First-principles data

La-doped monoclinic HfO2 (P21/c) with La on 6.25% of cation sites and charge-compensating vacancies on 1.56% of O sites, fully relaxed, single Hf30La2O63 SQS
functional: HSE06 on r2SCAN+rVV10 geometries
remark: not checked against measurements
energy relative to the polar Pca21 phase: -39.8 meV per formula unit

monoclinic (P21/c) Hf0.5Zr0.5O2 with N on 3.12% of the anion sites and compensating vacancies on 1.56% of the O sites, stress-free, one quasi-random Hf16Zr16O61N2 cell
functional: r2SCAN+rVV10
remark: not checked against measurements
energy relative to the polar Pca21 phase: -48.9 meV per formula unit

monoclinic (P21/c) HfO2 with uncompensated vacancies on 3.12% of the O sites, stress-free, Hf32O62 cell
functional: LDA
remark: not checked against measurements
energy relative to the polar Pca21 phase: -41.5 meV per formula unit

P42/nmc HfO2 with 50 cation% Zr layered plane by plane into adjacent cation planes normal to the polar phase's c-axis, Hf16Zr16O64 supercell, cell shape and volume relaxed to zero stress
functional: r2SCAN+rVV10
remark: this method missed its lab check
energy relative to the polar Pca21 phase: 53.9 meV per formula unit

Fe-doped monoclinic ZrO2 (P21/c) with Fe on 12.5% of cation sites and charge-compensating vacancies on 3.12% of O sites, fully relaxed, single Zr28Fe4O62 SQS
functional: r2SCAN
remark: not checked against measurements
energy relative to the polar Pca21 phase: -36.1 meV per formula unit

Gd/Nb co-doped tetragonal Hf0.5Zr0.5O2 (P42/nmc) with 12.5% Gd and 12.5% Nb on the cation sites, fully relaxed, single Hf12Zr12Gd4Nb4O64 SQS
functional: HSE06 on r2SCAN+rVV10 geometries
remark: the same calculation in r2SCAN+rVV10 missed its lab check
energy relative to the polar Pca21 phase: -20.0 meV per formula unit

monoclinic (P21/c) Hf0.5Zr0.5O2 with Mn on 3.12% of the cation sites and compensating vacancies on 1.56% of the O sites, stress-free, one quasi-random Zr16Hf15MnO63 cell
functional: r2SCAN+rVV10
remark: not checked against measurements
energy relative to the polar Pca21 phase: -37.2 meV per formula unit

tetragonal P42/nmc HfO2 with Mn substituting 9.38% of the cation sites and charge-compensating vacancies on 4.69% of the O sites, fully relaxed, single Hf29Mn3O61 SQS
functional: r2SCAN
remark: the same calculation in r2SCAN+rVV10 missed its lab check; the polar phase is strongly distorted; the tetragonal cell is distorted, and is tetragonal only on average
energy relative to the polar Pca21 phase: -6.4 meV per formula unit

oxygen-deficient monoclinic ZrO2 (P21/c) with Y at a cation fraction of 6.25%, compensating vacancies at 1.56% of the oxygen positions and plane-by-plane dopant filling of contiguous cation planes normal to the polar cell's b axis, Zr30Y2O63 supercell, cell shape and volume relaxed to zero stress
functional: r2SCAN+rVV10
remark: not checked against measurements
energy relative to the polar Pca21 phase: -27.5 meV per formula unit

antipolar Pbca phase of ZrO2 with 6.25% of the cations replaced by Gd, another 3.12% by Ti and 1.56% of the O atoms removed for charge compensation, fully relaxed, single Zr29Gd2TiO63 SQS
functional: r2SCAN
remark: not checked against measurements
energy relative to the polar Pca21 phase: -8.2 meV per formula unit

HfO2 in the antipolar Pbca structure with a cation-site Ce doping level of 3.12%, fully relaxed, single Hf31CeO64 SQS
functional: PBEsol
remark: not checked against measurements
energy relative to the polar Pca21 phase: -15.0 meV per formula unit

Y-Ta co-doped Pbcn Hf0.5Zr0.5O2 (3.12 cat.% Y, 3.12 cat.% Ta), fully relaxed, single Hf15Zr15YTaO64 SQS
functional: r2SCAN+rVV10
remark: not checked against measurements
energy relative to the polar Pca21 phase: 81.7 meV per formula unit

tetragonal P42/nmc ZrO2 co-doped with Ga on 6.25% of cation sites and F on 3.12% of anion sites, fully relaxed, single Zr30Ga2O62F2 SQS
functional: LDA
remark: the same calculation in r2SCAN+rVV10 missed its lab check
energy relative to the polar Pca21 phase: -6.7 meV per formula unit

Mg-doped monoclinic HfO2 (P21/c) with Mg on 3.12% of cation sites and charge-compensating vacancies on 1.56% of O sites, fully relaxed, single Hf31MgO63 SQS
functional: PBEsol
remark: not checked against measurements
energy relative to the polar Pca21 phase: -60.4 meV per formula unit

Al:ZrO2, tetragonal P42/nmc, 6.25% cation-site substitution with 1.56% compensating and 3.12% additional uncompensated O-site vacancies, fully relaxed, single Zr30Al2O61 SQS
functional: HSE06 on r2SCAN+rVV10 geometries
remark: the same calculation in r2SCAN+rVV10 missed its lab check
energy relative to the polar Pca21 phase: 14.9 meV per formula unit

tetragonal (P42/nmc) HfO2 with Gd on 6.25% of the cation sites and Nb on 6.25% of the cation sites, stress-free, one quasi-random Hf28Gd2Nb2O64 cell
functional: PBEsol
remark: the same calculation in r2SCAN+rVV10 missed its lab check; the tetragonal cell is distorted, and is tetragonal only on average
energy relative to the polar Pca21 phase: 44.5 meV per formula unit

tetragonal Hf0.25Zr0.75O2 (P42/nmc), fully relaxed, single Zr24Hf8O64 SQS
functional: r2SCAN
remark: the same calculation in r2SCAN+rVV10 missed its lab check
energy relative to the polar Pca21 phase: 43.3 meV per formula unit

Hf0.5Zr0.5O2 in the antipolar Pbca structure with a cation-site Sn doping level of 6.25%, fully relaxed, single Hf15Zr15Sn2O64 SQS
functional: PBEsol
remark: not checked against measurements
energy relative to the polar Pca21 phase: -12.6 meV per formula unit

monoclinic (P21/c) Hf0.5Zr0.5O2 with B on 6.25% of the cation sites and compensating vacancies on 1.56% of the O sites, stress-free, one quasi-random Hf15Zr15B2O63 cell
functional: r2SCAN+rVV10
remark: not checked against measurements
energy relative to the polar Pca21 phase: -41.8 meV per formula unit

monoclinic Hf0.5Zr0.5O2 (P21/c) alloyed with In and Nb at 12.5% and 12.5% of the metal sites, respectively, fully relaxed, single Hf12Zr12In4Nb4O64 SQS
functional: HSE06 on r2SCAN+rVV10 geometries
remark: not checked against measurements
energy relative to the polar Pca21 phase: -51.9 meV per formula unit

Sc-Nb co-doped Pbcn Hf0.5Zr0.5O2 (12.5 cat.% Sc, 12.5 cat.% Nb), fully relaxed, single Hf12Zr12Sc4Nb4O64 SQS
functional: PBEsol
remark: not checked against measurements
energy relative to the polar Pca21 phase: 56.2 meV per formula unit

non-polar orthorhombic (Pbcn) HfO2 with Co on 9.38% of the cation sites and compensating vacancies on 4.69% of the O sites, stress-free, one quasi-random Hf29Co3O61 cell
functional: PBEsol
remark: not checked against measurements
energy relative to the polar Pca21 phase: 106.2 meV per formula unit

Al:Hf0.5Zr0.5O2, tetragonal P42/nmc, 6.25% cation-site substitution with 1.56% compensating and 3.12% additional uncompensated O-site vacancies, fully relaxed, single Hf15Zr15Al2O61 SQS
functional: r2SCAN
remark: the same calculation in r2SCAN+rVV10 missed its lab check
energy relative to the polar Pca21 phase: 19.9 meV per formula unit

tetragonal (P42/nmc) ZrO2 with La on 3.12% of the cation sites, Ga on 3.12% of the cation sites and compensating vacancies on 1.56% of the O sites, stress-free, one quasi-random Zr30LaGaO63 cell
functional: LDA
remark: the same calculation in r2SCAN+rVV10 missed its lab check
energy relative to the polar Pca21 phase: -27.5 meV per formula unit